r2SCAN gives Ba3Sb2P4 (P-1) a heat of formation of -0.9 eV atom⁻¹.
r2SCAN+U+rVV10 gives Cu2GeO4 (I41/a) a theoretical density of 5.42 g/cc and an energy above the lowest-energy combination of other phases of 145 meV atom⁻¹.
AMSET (on r2SCAN's bands) predicts that ordered Cd0.2Zn0.8Te (I-4m2) (light: lamp, lifetime: 1, gap: HSE06, bands: semilocal) has an electron drift mobility in the PV cell of 659.7 cm²/Vs and a hole mobility (μh) of the cell's absorber of 62.4 cm²/Vs.
r2SCAN+U predicts that ZrV10O16 (C222) has a total magnetic moment per atom of 0.0 Bohr magnetons per atom.